According to r²SCAN, In3Sn [C2/m, monoclinic] has a width of hyperbolic range of 0.00 eV and a mean interband ε2 from 800 to 2500 nm of 62.
According to r2SCAN+rVV10, BaCoGa [P4/nmm, tetragonal] has a width of hyperbolic range of 0.00 eV and a mean interband ε2 from 800 to 2500 nm of 21.
At the r²SCAN level, AgS6Ta3 [P6_3/mcm, hexagonal] shows a width of hyperbolic range of 0.71 eV and a mean interband ε2 from 800 to 2500 nm of 1.9.
At the r²SCAN level, PtV11 [Immm, orthorhombic] shows a width of hyperbolic range of 0.00 eV and a mean interband ε2 from 800 to 2500 nm of 45.